We ran DD-RSH-CAM on C22H14N2 [P21/c, monoclinic] and found that its calculated E_g^dir is 3.717 eV.
When Hg3Mg3Se5Te [P3m1, trigonal] (on the lattice of Cd3Hg3Se5Te) is calculated with r²SCAN0, the calculated E_g^dir is 0.932 eV.
When Li2PtH6 [Fm-3m] (-1% uniaxial strain along [110]) is calculated with GLLB-SC, the calculated E_g^dir is 6.057 eV.
When C4H8N2O2Se [P-1, triclinic] (at 4.5 GPa) is calculated with r²SCAN+D3(BJ) (remark: doubtful: the cell isn't fully relaxed), the calculated E_g^dir is 2.381 eV.
We ran GLLB-SC on GaInP2 [P3m1, trigonal] (-0.75% biaxial strain in the (0001) plane) and found that its calculated E_g^dir is 1.421 eV. In experiments on unstrained Ga0.5In0.5P (alloy, F-43m), the band gap is 1.85 eV (direct).
We ran PBEsol on ZnMg5S2Te4 [P3m1, trigonal] and found that its calculated E_g^dir is 1.538 eV.
When Ti2Al2O7 [C2/m, monoclinic] is calculated with DD-r²SCANH, the calculated E_g^dir is 5.889 eV.
When CaS2 [Pna21, orthorhombic] is calculated with HSE06, the calculated E_g^dir is 3.281 eV.